Calculated properties

We ran DFT-PBEsol on a (100) slab of LiP5 (space group Pna21, no. 33) (film 10.5 angstroms in thickness) and found that its calculated bandgap is 0.61 eV.
When a C dopant on a N site (site 2 of 3) in HfZr4N5 (space group C2/m, no. 12) (sublattice concentration 1/15) is calculated with DFT-PBEsol, the electronic density of states near the Fermi level (within about 0.4 eV) is 0.306 states/eV per atom.
When a (110)-oriented film of NiPt (roughly 8 Å in thickness, a {100} face of the cubic parent, outermost platinum substituted with copper) is calculated with DFT-PBE, the net magnetization is 0.39 μB/atom.
We ran PET-MAD-S 1.6+D3(BJ) (machine-learned potential) on InGaSSe (space group R3m) and found that its lowest zone-center optical phonon frequency (negative if imaginary) is 50.44 1/cm.